Simulation summary

* Bi0.875Y0.125VO4 [I41/amd], random-alloy phase: r2SCAN ΔH_mix 1.2 meV atom⁻¹, solid-solution interaction parameter W 0.067 eV per shared site, D_calc 6.03 g/cm3, excess volume relative to Vegard's law 0.0 %